Computed values

compound  system  theory  remark  result
clean Ru(0001) surface  reaction HfCp(NMe2)3 → C11H22HfN3* + H* (by C-H scission; HfCp(NMe2)3 = (cyclopentadienyl)tris(dimethylamido)hafnium) at a full inhibitor layer of benzaldehyde (bound by benzaldehyde → C7H5O* + ½ H2; 2.5 per nm²), less one molecule per cell,, 1.57 nm² of surface per supercell  rev-vdW-DF2//r²SCAN+rVV10  not checked against measurements  reaction energy to the adsorbed products, relative to the separated reactants -0.70 eV
the reaction Ti(cyclo[CCHCHCHCH])(N(CH3)2)3* → Ti(N(CH3)2)3* + cyclo[CCHCHCHCH]* on N/Ti-terminated TiN(100)  -  optB88-vdW//rev-vdW-DF2  this method puts whole depositions too far uphill  energy of reaction with all species adsorbed separately 0.94 eV